Calculated properties

PBE+D3 run on Br4 Cs1 K3 [Pm3̄m] (remark: doubtful: it includes the strain energy of another functional's geometry) finished: E_mix (ref. KBr and CsBr, both Fm3̄m) = 29.95 meV/atom